Computed values

Y3RuZn3Ge2 (P-62m) / r2SCAN / ΔEf: -0.7 eV per atom
Ti3Pd4Si4 (Immm, orthorhombic) / HSE12 / average volume per atom: 15 Å3/atom